First-principles data

NbBiCl (P3m1), sheet, 2 layers
functional: rev-vdW-DF2
cleavage energy E_cl: 0.3 J m-2

NbO8ScTaY (P2, No. 3)
functional: PBEsol
calculated VBM–CBM gap: 3.7 eV